Computed values

An O atom (bonded to 1 In and 2 Ga; 3.30 Å from the defect) at an O vacancy holding one H (charge -1; as H on metal; the missing O was bonded to 1 Ga and 2 Zn; nearest metals Zn at 1.3 Å, Zn at 1.6 Å, Ga at 1.7 Å, In at 3.1 Å and Zn at 3.5 Å) in amorphous InGaZnO4 of low density (5.24 g/cm³) was studied in LAK on r²SCAN geometries (remark: such values missed their lab check; a learned potential made the glass; metals trap two of the electrons, and in HSE06 such forms are almost never as stable as charge +1), where its ¹⁷O quadrupolar coupling constant C_Q equals 4.12 MHz.